{"formula": "oxygen interstitial (O_i) in low-density amorphous InGaZnO4, density 5.53 g/cc", "case": "at a site where it rests at charge 0 as a peroxide ion, with O bonded to Zn at 1.98 Å, In at 2.17 Å, and O bonded to Ga at 1.99 Å, Zn at 2.05 Å, In at 2.57 Å", "xc": "DD-PBE0", "remark": "a learned potential made the glass; not checked against measurements, and a related check on crystals missed; a single hole may be bound too weakly; one site in one model", "effective correlation energy U [eV]": -1.22}